Simulation summary

Compound	Symmetry	System	Functional	Remark	Result
monoclinic HfO2	P21/c	Cr on Hf's site, charge +1, spin 1/2, about C1 symmetry, nucleus: Hf with 7 O at 2.02 to 2.25 Å, 3.1 Å from the atom with the most spin	HSE06	hardly checked against measurements for such a metal; the isotropic part lacks core polarization	¹⁷⁷Hf principal hyperfine coupling constant (smallest in magnitude) 29.3 MHz; hafnium-177 hyperfine interaction tensor eigenvalue with the middle absolute value 30.4 MHz; ¹⁷⁷Hf principal hyperfine coupling constant (largest in magnitude) 35.4 MHz
N1 Ti1	Fm3̄m	tungsten hopping between interstitial positions	r2SCAN	-	net Bader charge of the W atom in the transition state 1.05 e; transition-state tungsten magnetic moment 0.0 μ_B; relaxation volume at the saddle point 28.1 Å3; nearest tungsten-nitrogen distance at the transition state 1.83 angstrom; nearest tungsten-titanium distance at the transition state 2.23 angstrom
the reactant complex of the gas-phase ligand exchange MoCl5 + AlH(CH3)2 → MoHCl4 + Al(CH3)2Cl	-	doublet	PBE0-D3(BJ)//ωB97X-D3(BJ)	not checked against measurements	relative enthalpy at 298 K (vs. separated reactants) -45.5 kJ mol⁻¹
freestanding (101)-oriented ZrO₂ thin film 6 cation layers thick, cut from the ferroelectric orthorhombic Pca2_1 phase	-	3 adsorbed H₂O per face in a 37 Å² cell, negative face given 1 H⁺ taken from the positive face, polar direction c	one-shot HSE06 on r2SCAN+rVV10 orbitals and geometries	this method missed its lab check; sensitive to the arrangement of H; the k-mesh can miss a band edge	IP (bulk VBM, P⁺ surface) 7.46 eV; IE from the bulk valence band edge (P⁻ face) 6.21 eV
gaseous TaCl3(OtBu)	-	name: (tert-butoxo)trichlorotantalum	ωB97M-V//ωB97X-D3(BJ)	not checked against measurements	VIE 7.15 eV; IE_ad 6.26 eV; vertical electron affinity 0.81 eV
As–Sr pair (neutral atoms, isolated)	-	lowest potential curve found, separated-atom asymptote set to zero	scalar-relativistic LDA	not checked against measurements	potential energy of interaction with the atoms 0.7 Å apart 616.0 eV; potential energy of interaction with the atoms 0.8 Å apart 371.4 eV; potential energy of interaction with the atoms 0.9 Å apart 236.9 eV; potential energy of interaction with the atoms 1 Å apart 156.0 eV; potential energy of interaction with the atoms 1.1 Å apart 104.0 eV; potential energy of interaction with the atoms 1.2 Å apart 69.06 eV
B2 RuAl	-	iron dopant on an aluminum site	PBEsol	not checked against measurements	formation energy relative to the unstrained crystal at -1.5% hydrostatic volume strain -34 meV; formation energy relative to the unstrained crystal at +1.5% hydrostatic volume strain 34 meV; change in defect formation energy at -2% biaxial strain in the (001) plane -50 meV; change in defect formation energy at +2% biaxial strain in the (001) plane 49 meV; change in defect formation energy at -1% strain under uniaxial stress along [100] -8 meV; change in defect formation energy at +1% strain under uniaxial stress along [100] 8 meV
gaseous VH2⁻	-	quintet, anion of: vanadium dihydride	B2GP-PLYP-D3(BJ)//ωB97X-D3(BJ)	-	ΔE(quintet → triplet) excluding zero-point energy 0.60 eV
single germanium adatom on the clean (100) surface of silicon with a p(2×2) buckled-dimer reconstruction	-	-	transition-state theory on r2SCAN+rVV10	this method missed its lab check on barriers; the search for paths was incomplete; a lower route may have been missed; probably depends on the cell's size; assumes that the spin changes freely along the path	hop frequency per pathway in the second easiest direction at 25 °C 0.0013 s⁻¹; hop frequency per pathway in the second easiest direction at 100 °C 2.0 s⁻¹; hop frequency per pathway in the second easiest direction at 250 °C 8700 s⁻¹; hop frequency per pathway in the second easiest direction at 400 °C 900000 s⁻¹
single iron adatom on suspended monolayer TiS₂ (1T polytype) without defects	-	-	rev-vdW-DF2 on r2SCAN+rVV10 geometries	the same calculation in r2SCAN+rVV10 missed its lab check	binding energy at the most stable site, relative to the free atom (positive = bound) 4.45 eV; transition-state energy relative to the isolated atom, for passage through the sheet -2.53 eV
reaction Rh(EtCp)(chd)* + O* → Rh(cyclo[C(CHCH3)CHCHCHCH])(chd)* + OH* on Rh(111)	-	chd: 1,3-cyclohexadiene	rev-vdW-DF2	this method puts whole depositions too far uphill	ΔEr (each adsorbed species calculated separately) -1.85 eV
arsenic-doped 2H-WS₂ (P63/mmc) at a doping level of 5.7×10²⁰ atoms/cm³ (1.56% S-site substitution)	-	layered bulk, neutral dopants in a periodic supercell, undoped r2SCAN+rVV10 lattice parameters, without SOC	TASK on r2SCAN+rVV10 geometries	the same calculation in HSE06 missed its lab check	rigid-band m*_opt of the dopant-free host at matched hole concentration 0.740 m₀; bare plasma energy for the same number of holes in the rigid bands of the undoped host 1.04 eV
protolytic elimination of HCl from WOCl₄ + HI to form WOCl₃I in the gas phase	-	-	transition-state theory with Eckart tunneling on r2SCAN-D4//ωB97X-D3(BJ)	the same calculation in ωB97M-V missed its lab check on rates	common logarithm of the high-pressure limiting rate coefficient in cm³ molecule⁻¹ s⁻¹ at 100 °C -19.2; common logarithm of the high-pressure limiting rate coefficient in cm³ molecule⁻¹ s⁻¹ at 200 °C -18.0; common logarithm of the high-pressure limiting rate coefficient in cm³ molecule⁻¹ s⁻¹ at 300 °C -17.1; common logarithm of the high-pressure limiting rate coefficient in cm³ molecule⁻¹ s⁻¹ at 400 °C -16.5
clean NiSi(010) (Pnma setting, b the shortest axis)	-	surface Ni atom (bonded to 4 Si, and to C and Mo of the adsorbate; 0.1 Å above the adsorbate-free surface's top heavy atom) beside intact adsorbed Mo(CO)6, areal coverage of 0.89 per square nanometer	r2SCAN on r2SCAN+rVV10 geometries	the thin slab distorts; the surface is metastable, as it has a lower form; at best metastable, as a reacted form is lower; a bond of the surface opens	Ni Bader charge (ground state) -0.30 e; Q_Bader of Ni (final state, incl. core-hole charge) 0.03 e
Ir(acac)(CO) adsorbed on Ir(211)	-	acac: acetylacetonate	r2SCAN+rVV10//rev-vdW-DF2	the same calculation in rev-vdW-DF2 missed its lab check	E_form using solid Ir and CH₄, H₂O and H₂ gases as references 4.92 eV
BaTiO₃ (perovskite, 8 f.u.) with Y-for-Ba substitution (×2) and Ba vacancy (×1)	-	lowest in energy of the arrangements tried, relaxed to σij = 0, P4mm space group	r2SCAN+rVV10	not checked against measurements; functionals give different forms of the perovskite cell	O-projected weight of the valence band edge 0.97; CBM Ti fraction 0.97
(2×1)-reconstructed Ge(100) carrying one H on every dimer atom	-	etch step (*Ge)2(*GeH)GeH + H2O(g) → (*Ge)(*GeH)GeH(OH) + *GeH (H2O breaking the Ge-Ge back bond), cell area 1.28 nm²	transition-state theory on r2SCAN+rVV10	this method missed its lab check on barriers	log10 of the rate of passing over the activation barrier in s⁻¹ per available site, gas reactant at 1 Torr, 25 °C -20.5; log10 of the rate of passing over the activation barrier in s⁻¹ per available site, gas reactant at 1 Torr, 250 °C -10.7; log10 of the rate of passing over the activation barrier in s⁻¹ per available site, gas reactant at 1 Torr, 600 °C -5.3; log10 of the rate constant (s⁻¹) from the adsorbed state at 25 °C -15.2; log10 of the rate constant (s⁻¹) from the adsorbed state at 250 °C -3.9
gas-phase oxidative-addition reaction [Ir(acac)(CO)] + H₂O → [IrH(acac)(OH)(CO)]	-	acac: acetylacetonate	transition-state theory with Eckart tunneling on ωB97M-V//ωB97X-D3(BJ)	this method missed its lab check on rates; overstated, as the saddle lies below the reactants; may be far slower at low pressure	log10 of the per-collision reaction probability at 100 °C in the high-pressure limit 0.0; log10 of the per-collision reaction probability at 200 °C in the high-pressure limit -0.3; log10 of the per-collision reaction probability at 300 °C in the high-pressure limit -0.8; log10 of the per-collision reaction probability at 400 °C in the high-pressure limit -1.2
cubic SrTiO₃	Pm3̄m	ruthenium dopant on a titanium site, best-case growth conditions for incorporation, μ_Ru = 0 eV and μ_Ti = -6.88 eV with the elemental standard states as zero	r2SCAN with HSE06 band edges	not checked against measurements	ΔHf (EF = E_VBM + Eg/2) -0.45 eV
gas-phase dissociative ionization e⁻ + SiMe2(NHMe) → SiMe2 + NHMe⁺ (rearranged) + 2 e⁻	-	-	PBE0-D3(BJ)//ωB97X-D3(BJ)	not checked against measurements	thermochemical threshold at 0 K 9.33 eV
gas-phase reaction BiH2(OiPr) → BiH3 + Me2CO	-	-	CCSD(T)//PBE0-D3(BJ)	not checked against measurements	enthalpy of activation at 298 K (one step) 197.4 kJ mol⁻¹
B1 N1	F4̄3m	slip by 1/2[1-10] on (111), on the shuffle plane, electron density ne = 10×10²⁰ /cm³ (free carriers)	PBEsol on r2SCAN geometries	not checked against measurements	unstable stacking fault energy γ_usf with relaxation only normal to the slip plane 6555 mJ/m²
gaseous MoMeCl3⁻	-	quartet, anion of: trichloro(methyl)molybdenum	ωB97M-V//ωB97X-D3(BJ)	the doublet is spin-contaminated, so the true gap may differ much	electronic energy of the doublet relative to the quartet 0.52 eV
single missing O atom in a stack of amorphous HfO₂ between two TaN(001) electrodes with 4.8 further O atoms per nm²	-	in the a-HfO₂ dielectric, 3.8 Å from the terminating plane of the electrode at interface 2, first shell of 3 Hf, density per area 8.0×10¹³ cm⁻²	LAK	one site in one model; includes a wider rearrangement of the stack; only its sign was checked against measurements	electron barrier shift (positive for an increase in effective work function) -0.23 eV
transition state of the gas-phase oxidative addition CuCp + NH3 → CuH(NH2)Cp	-	triplet channel	ωB97X-D3(BJ)	-	d(N–H) of the breaking bond 1.43 angstrom; order of the breaking nitrogen-hydrogen bond from Mayer analysis 0.27; bond-forming Cu···N distance 1.95 angstrom; Mayer bond order (MBO) of the Cu–N bond being formed 0.49; bond-forming Cu···H distance 1.81 angstrom; Mayer bond order (MBO) of the Cu–H bond being formed 0.69
4H-SiC	-	phosphorus-carbon pair (P_C–Cᵢ), 4H phase, q = +1, C lattice site with 4 C–Si distances of 1.89 Å	r2SCAN	-	Bader charge on a single C atom at 0.9 Å from the defect centre -1.57 e; Bader charge on a single Si atom at 1.9 Å from the defect centre 2.70 e; Bader charge on a single Si atom at 2.2 Å from the defect centre, the lower of 2 distinct values there 2.66 e; net Bader charge of one silicon atom located 2.2 Å from the center of the defect, for the higher-valued of 2 kinds of site there 2.75 e; Bader charge on a single C atom at 2.2 Å from the defect centre -1.91 e; Bader charge on a single Si atom at 2.5 Å from the defect centre 2.65 e
gaseous SiMe3(SMe)	-	-	PBE0-D3(BJ)	-	total dipole moment 1.72 D; E_HOMO -6.52 eV; theoretical HOMO–LUMO gap 6.22 eV; zero-point vibrational energy (ZPVE) 394.2 kJ mol⁻¹; S°(298 K) 417 J/(mol K); ω of the strongest IR band (harmonic) 861 cm-1
Ga1 In1 O4 Zn1	P2/m	silicon dopant on a gallium site, Ga and Zn ordered in rows, charge +1, Cs symmetry, local vibrational mode: the 2nd highest of 4	PBEsol at r2SCAN's lattice	its lab check passed, but had no case like this	ω_harm 819 cm-1
amorphous Si3N4 with 4.3 NH2 and 4.3 NH per nm²	-	MoO2Cl2 adsorbed on a full inhibitor layer of CF3C2H4SH (bound by CF3C2H4SH + NH2* → C3H4SF3* + NH3; 3.4 per nm²), 1.16 nm² cell	r2SCAN+rVV10	one patch of a glass that a learned potential made; the slab has a lower form	shortest Mo–F distance between the molecule and an inhibitor (Mo in the molecule, F in the inhibitor) 3.05 angstrom; precursor Mo height relative to the top of the undisturbed layer (highest heavy atom) -0.3 angstrom; adsorbate net charge from Bader analysis 0.02 e
vacant O site near the boundary between non-crystalline Al₂O₃ and non-crystalline InGaZn₄O₇	-	5.1 Å into the amorphous Al2O3 from interface 2, total charge 0, reaction: the O vacancy + H2 → 2 H on its cations	r2SCAN	one path at one site in one model; not checked against measurements	final-state energy relative to the isolated neutral site and gas-phase H₂ -0.88 eV
RP Ba₃Zr₂O₇	-	(001) film at +2% biaxial strain, space group Cmcm, the ideal Ruddlesden-Popper cell's axes a ≤ b	r2SCAN+rVV10	this method missed its lab check; r2SCAN+rVV10 missed a lab check of how strain shifts anatase's soft mode	frequency of the soft mode polarized along a 82 cm-1; frequency of the b-polarised soft phonon 82 cm-1; soft-mode frequency ωs in the c direction 128 cm-1; soft-mode dielectric strength normalised to the sum over all polar phonons (E ∥ a) 0.41; b-axis soft-mode contribution normalized to the b-axis ionic dielectric constant 0.41; fraction of the c-axis ionic permittivity due to the soft mode 0.12
clean Mo(110)	-	reaction MoO2Cl2 → MoO2Cl* + Cl* at a full inhibitor layer of pivalic acid (bound by tBuCOOH → C5H9O* + O* + ½ H2; 2.6 per nm²), supercell area of 1.54 nm²	r2SCAN+rVV10	not checked against measurements; the top may be a constrained point on the way into the layer	transition-state energy relative to the separated reactants -0.14 eV